DFT results

[optB88-vdW//rev-vdW-DF2] reaction HCOOH* → HCO* + OH* on Ru(10-15) precovered with 1.2 dmbd per nm², 1.69 nm² cell, dmbd: 2,3-dimethylbutadiene (remark: the same calculation in rev-vdW-DF2 missed its lab check on clean surfaces' barriers; an adsorbed state may be short-lived): activation energy from the adsorbed reactant = 0.35 eV
[rev-vdW-DF2] cleavage of adsorbed CH3CH2OH to adsorbed CH3CH2O plus adsorbed H on Mo(110) precovered to 1.1 PhMe per nm², cell cross-section 1.75 nm^2 (remark: this method missed its lab check on clean surfaces' barriers): activation energy from the adsorbed reactant = 0.20 eV, ETS − E(separately adsorbed products) = 1.84 eV
[r2SCAN+rVV10//rev-vdW-DF2] surface reaction [Rh(CH3C(O)CHC(CH2)O)(acac)]_ad → [Rh(acac)]_ad + [CH3C(O)CHC(CH2)O]_ad on the (100) facet of Rh, acac: acetylacetonate (remark: the same calculation in rev-vdW-DF2 missed its lab check; DFT didn't follow the whole path): activation energy from the adsorbed reactant = 1.29 eV
[optB88-vdW//rev-vdW-DF2] bond scission of adsorbed CH2CHC that gives CHCHC* and H* on iridium (100) (remark: the same calculation in rev-vdW-DF2 missed its lab check): activation energy from the adsorbed reactant = 0.58 eV
[optB88-vdW//rev-vdW-DF2] CH3CH(CH3)NC(C)NCH(CH3)CH3(a) → CH3CH(CH3)NCC(a) + CH3CH(CH3)N(a), CoSi2(110), Co/Si termination (remark: the same calculation in rev-vdW-DF2 missed its lab check): activation energy from the adsorbed reactant = 0.68 eV